DFT results

formula	space group	functional	result	experiment
RuP4	P21/c	DFT-r2SCAN	crystal density 4.73 g/cm3; energy relative to the most stable decomposition products 10 meV atom⁻¹; atomisation energy per atom 4.49 eV/atom	RuP4 (r (CdP4 type), P21/c): density = 4.86 g/cm³ (298 K, X-ray density)
Bi8Se9	R-3m	r²SCAN+rVV10	crystal density 7.82 g/cm3; energy relative to the most stable decomposition products 4 meV atom⁻¹; atomisation energy per atom 3.01 eV/atom; density of states at the Fermi level 0.04 per eV per atom	-